Computed values

crystal & space group & theory & calculated band-gap energy [eV] \\
\hline
MgSeO3 & Pnma & HSE & 6.2 \\